compound	space group	case	theory	remark	result
tetragonal NaPrO2	I41/amd	praseodymium vacancy	r²SCAN with HSE06 band edges	-	unpaired electrons outside 4f shells (charge -1) 0.00; unpaired electrons outside 4f shells (charge -2) 1; unpaired electrons outside 4f shells (charge -3) 0.00
monoclinic AgPtF5	C2/c	-	r2SCAN	-	energy of formation -1.46 eV per atom
monoclinic Ag2HgGeTe2S2	C2	(001) surface plane, half a plane of Hg termination above Te, from the bulk band edges	r²SCAN+rVV10	-	ionization potential 5.17 eV
rhombohedral HgIn4P4S	R3m	lanthanum-on-mercury substitution, at the allowed chemical potentials that minimize its formation energy	r²SCAN+rVV10 with HSE06 band edges	-	formation energy with Fermi level at valence band top (charge +1) 0.74 eV; formation energy with Fermi level at valence band top (charge 0) 1.90 eV
tetragonal BaLa2PtO5	P4/mbm	lanthanum vacancy, at the allowed chemical potentials that minimize its formation energy	r²SCAN with HSE06 band edges	further charges may be stable	formation energy with Fermi level at valence band top (charge -2) 3.70 eV; formation energy with Fermi level at valence band top (charge -3) 4.53 eV
breyite (CaSiO3)	P-1	lithium-on-calcium substitution, 2i site at (0.41, 0.77, 0.35)	r²SCAN with HSE06 band edges	-	unpaired electrons (charge +1) 0.00; unpaired electrons (charge 0) 1; unpaired electrons (charge -1) 0.00
orthorhombic RbEr2Cu3S5	Cmcm	(001) surface plane, half a plane of RbCuS termination above S, from the bulk band edges	r2SCAN	4f levels left out	electron affinity 2.17 eV
orthorhombic Mg3WN4	Pmn21	nitrogen vacancy, 2a (0, 0.14, 0.6)	r²SCAN with HSE06 band edges	further charges may be stable	transition level above valence band (-1/-2) 4.64 eV; transition level below conduction band (-1/-2) 0.19 eV
tetragonal GaAlP2	P-4m2	antisite phosphorus on the aluminum sublattice, at the allowed chemical potentials that minimize its formation energy	r²SCAN with HSE06 band edges	-	formation energy with Fermi level at valence band top (charge +2) -0.60 eV; formation energy with Fermi level at valence band top (charge +1) 0.56 eV; formation energy with Fermi level at valence band top (charge 0) 2.02 eV; formation energy with Fermi level at valence band top (charge -1) 4.19 eV; formation energy with Fermi level at valence band top (charge -2) 6.63 eV; formation energy with Fermi level at valence band top (charge -3) 9.71 eV
orthorhombic Si2N2O	Cmc21	phosphorus-on-silicon substitution adjacent to a fluorine-on-oxygen substitution	HSE06	some electrons of F_O–P_Si(-4) may be the host's own; F_O–P_Si(-4) may not be converged	net spin moment (charge -4) 0 μB
BN	F-43m	C on N's site next to Mg on B's site	HSE06	shallow levels aren't counted	highest stable charge 1 e; lowest stable charge -2 e
aragonite (CaCO3)	-	lithium interstitial, at the allowed chemical potentials that minimize its formation energy	r²SCAN with HSE06 band edges	-	formation energy with Fermi level at valence band top (charge +1) -2.31 eV